crystal & symmetry & method & volume [Å³/atom] \\
\hline
Zn$_2$TaV$_3$O$_{12}$ & P1 & r2SCAN meta-GGA & 11.3 \\